[vdW-DF2] Cu₂BaO₂ (I4₁/amd, No. 141), Hf_Cu center, sublattice concentration 1/12 (remark: doubtful): net spin moment of the cell = 0.405 μB, largest spin moment on one atom = 0.180 μB
[PBEsol] orthorhombic lanthanum gallate (Pnma, No. 62), Ca_La center, sublattice concentration 1/8 (remark: doubtful: the moment doesn't fit the electron count, so bands are partly filled on this k-mesh): net spin moment of the cell = 0.509 μB, largest spin moment on one atom = 0.028 μB
[r²SCAN] CrSnO2 (R-3m), N substituting for O, 1 in 14 (remark: doubtful): net spin moment of the cell = 20.82 μB
[PBEsol] half-Heusler TiPtGe (F-43m), Mo substituting for Ti, 1 in 8 (remark: doubtful: the moment doesn't fit the electron count, so bands are partly filled on this k-mesh): net spin moment of the cell = 1.778 μB, largest spin moment on one atom = 0.972 μB
[r2SCAN+D3(BJ)] Al₃In₄As₄Sb₃ (Cm, No. 8), Al_As⁰ center (site 2 of 4), 42-atom host supercell (remark: doubtful: the moment doesn't fit the electron count, so bands are partly filled on this k-mesh): net spin moment of the cell = 1.111 μB, largest spin moment on one atom = 0.134 μB
[r²SCAN] potassium tetrafluoroargentate(III) (I4/mcm, No. 140), O_F center, 3.12% O substitution: net spin moment of the cell = 1 μB, largest spin moment on one atom = 0.866 μB
[PBEsol] Li5AuO4 (C2/m), P substituting for O, 1 in 16: net spin moment of the cell = 1 μB, largest spin moment on one atom = 0.372 μB
[optB88-vdW] FeIn2S4 (I-42m), neutral Fe vacancy, 35-atom cell: net spin moment of the cell = 18 μB, largest spin moment on one atom = 3.414 μB
[LDA] In₇VSe₈ (Cm, No. 8), distant pair: net spin moment of the cell = 4 μB, largest spin moment on one atom = 1.787 μB
[GAM] Ti₃Sr₄O₁₀ (I4/mmm, No. 139), Ga_Ti center (site 2 of 2), 16.7% Ga substitution (remark: doubtful: the moment doesn't fit the electron count, so bands are partly filled on this k-mesh): net spin moment of the cell = 0.860 μB, largest spin moment on one atom = 0.093 μB
[Hartree-Fock] MoCs₂F₅ (P4/mmm, No. 123), v_F⁰ center (6-fold site), 32-atom host supercell: net spin moment of the cell = 1 μB, largest spin moment on one atom = 2.723 μB
[LDA] Sn₂Zr₂S₃Se₅ (P3m1, No. 156), Sn_S⁰ center (site 3 of 3), 36-atom host supercell: net spin moment of the cell = 0.000 μB, largest spin moment on one atom = 0.000 μB
[HSE06] BiCuBa₂O₆ (I4/mmm, No. 139), v_O⁰ center (site 1 of 2), 40-atom host supercell (remark: doubtful): net spin moment of the cell = 0.250 μB, largest spin moment on one atom = 0.289 μB
[RS-DDH] RbCsTe (P4/nmm, No. 129), v_Rb⁰ center, 24-atom host supercell: net spin moment of the cell = 1 μB, largest spin moment on one atom = 0.197 μB
[RS-DDH] Ru₂NaRb₃O₈ (P-3m1, No. 164), F_O center (2-fold site), sublattice concentration 1/24: net spin moment of the cell = 11 μB, largest spin moment on one atom = 0.954 μB
[r2SCAN+rVV10] cesium tetrachloroferrate(III) (Pnma, No. 62), Clᵢ⁰ center, 24-atom host supercell: net spin moment of the cell = 19 μB, largest spin moment on one atom = 3.891 μB
[PBEsol] double perovskite strontium yttrium tantalate, Ru_Ta center, sublattice concentration 1/4: net spin moment of the cell = 3 μB
[LDA] Al₇P₅As₂ (R3m, No. 160), Alᵢ⁰ center, 56-atom host supercell (remark: doubtful): net spin moment of the cell = 0.000 μB, largest spin moment on one atom = 0.000 μB
[LDA] Sn₃TiS₈ (P-3m1, No. 164), Br_S center (site 3 of 4), sublattice concentration 1/24 (remark: doubtful): net spin moment of the cell = 0.016 μB, largest spin moment on one atom = 0.001 μB
[r²SCAN] AlInB₄N₆ (P3m1, No. 156), Pb_Al center, sublattice concentration 1/4 (remark: doubtful): net spin moment of the cell = 0.125 μB, largest spin moment on one atom = 0.093 μB
[rev-vdW-DF2] CaSnO3 (R-3), Cu substituting for Sn, 1 in 6: net spin moment of the cell = 1 μB, largest spin moment on one atom = 0.375 μB
[N12-SX] Nb₂Cu₃O₈ (P-1, No. 2), As_Nb center, sublattice concentration 1/4 (remark: not the ground state): net spin moment of the cell = 5.995 μB, largest spin moment on one atom = 0.746 μB
[r²SCAN] kotoite-type Mn₃B₂O₆, S_O center (site 1 of 2), sublattice concentration 1/24 (remark: not the ground state): net spin moment of the cell = 60 μB, largest spin moment on one atom = 4.426 μB
[PBEsol] Tl2MnGeCl6 (R-3), neutral Ge-on-Tl antisite, 30-atom cell (remark: not the ground state): net spin moment of the cell = 16 μB, largest spin moment on one atom = 4.354 μB
[r2SCAN+rVV10] zinc-blende ZnS (F-43m, No. 216), Cr_Zn center, sublattice concentration 1/16: net spin moment of the cell = 4 μB, largest spin moment on one atom = 3.462 μB
[DD-RSH-CAM] CdRb₄P₂ (R-3m, No. 166), Si_P center, sublattice concentration 1/8: net spin moment of the cell = 1 μB, largest spin moment on one atom = 0.199 μB
[r2SCAN+D3(BJ)-ATM] ZnCaSi₂N₄ (I-4, No. 82), v_Ca⁰ center, 40-atom host supercell: net spin moment of the cell = 2 μB, largest spin moment on one atom = 0.186 μB
[r2SCAN+D3(BJ)] strontium aluminate (Ama2, No. 40), N_O center (site 1 of 3), 3.12% N substitution: net spin moment of the cell = 1 μB, largest spin moment on one atom = 0.614 μB
[PBEsol] Ga₃AsSb₂ (Pmm2, No. 25), v_Sb⁰ center (site 2 of 3), 24-atom host supercell (remark: doubtful): net spin moment of the cell = 0.181 μB, largest spin moment on one atom = 0.017 μB
[r2SCAN+D3(BJ)] gamma-tellurium dioxide, P_O center (next to 1 Te), sublattice concentration 1/16: net spin moment of the cell = 1 μB, largest spin moment on one atom = 0.533 μB
[N12] zinc orthovanadate (Cmce, No. 64), P_Zn center (site 1 of 2), sublattice concentration 1/6: net spin moment of the cell = 3 μB, largest spin moment on one atom = 1.183 μB
[r2SCAN+rVV10] hcp nickel, Zn_Ni center, sublattice concentration 1/36 (remark: doubtful): net spin moment of the cell = 22.71 μB